Simulation summary

MS-B86bl run on CaPS₃ (space group C2/m), 2D form, 1-layer-thick film finished: IP = 6.94 eV
DFT-r2SCAN run on AgScTe₂O₈ (010) surface (space group Cmmm), 10.7 Å thick film finished: IP = 5.84 eV
HSEsol run on SbSeO, S replacing Sb in a sheet, substitution level 1/10 (remark: doubtful: the cell isn't fully relaxed) finished: IP = 5.60 eV
mBEEF run on NaBaAgSnSe4 (space group I-4), (100) surface, 11.1 Å film finished: IP = 5.99 eV
WC run on TiZnO₃ (110) surface (space group Cmc2₁), 11.8 Å thick film finished: IP = 6.84 eV
DFT-PBEsol run on SnGe (10-10) surface (space group P6₃mc), slab thickness 11.2 Å, H-passivated finished: IP = 4.35 eV
optPBE-vdW run on TiSiO₄ (010) surface (space group P2₁/c), 8.8 Å thick film finished: IP = 7.95 eV
DFT-HSE06 run on VCoO₄ (001) surface (space group C2/m), 5.9 Å thick film (remark: doubtful) finished: IP = 7.69 eV
DFT-HSE06 run on Ga₃InN₂As₂ (010) surface (space group Cm), 7.2 Å thick film finished: IP = 5.20 eV
DFT-PBEsol run on alpha-cristobalite SiO₂ (101) surface (space group P4₁2₁2), 12.3 Å thick film finished: IP = 8.31 eV [observed: SiO2 (amorphous): ionisation energy 9.4 eV]
HISS run on SrO₂ (001) surface (space group Immm), 9.7 Å thick film finished: IP = 5.05 eV
vdW-DF2 run on CuKCl₂, (11-20)-oriented film, slab thickness of about 10 Å, indexed in the ordered cell, K atoms nearest the surface replaced with Na finished: IP = 6.10 eV
HSE06+D3 run on WMo3Se4Te4 (space group Cm), sheet, 1 layer (remark: doubtful) finished: IP = 5.85 eV
HLE17 run on CdMgS₂ (100) surface (space group P-4m2), 6.1 Å thick film finished: IP = 7.28 eV
DFT-HSE06 run on YO₂ (010) surface (space group C2/m), 5.6 Å thick film finished: IP = 4.61 eV
DFT-PBEsol run on CsAuSe3 (space group C2/c), (100) surface, 9.1 Å film finished: IP = 4.60 eV